α-Al2O3 in R-3c, C on O's site next to interstitial Cu, charge 0, spin 1/2, about C1 symmetry, nucleus: Cu with 1 C at 1.91 Å, 5 O at 2.04 to 2.10 Å and 2 Al at 2.21 to 2.23 Å, part of the defect and with the most spin; DD-PBE0 on HSE06 geometries (remark: transition-metal guests' couplings missed their lab check; the orbital term is left out, and may be large); ⁶³Cu anisotropic hyperfine constant b (A∥ = a + 2b): 197 MHz
m-HfO$_{2}$, ($\mathrm{N_{O}}$ + $\mathrm{Cu_{i}}$) complex, charge +1, spin 1/2, on the O site with 3 Hf at a mean 2.08 Å, about C1 symmetry, nucleus: Cu with 1 N at 1.90 Å, 3 O at 1.94 to 1.95 Å and 2 Hf at 2.52 to 2.54 Å, part of the defect and with the most spin; DD-PBE0 on HSE06 geometries (remark: transition-metal guests' couplings missed their lab check; the orbital term is left out, and may be large); ⁶³Cu anisotropic hyperfine constant b (A∥ = a + 2b): -227 MHz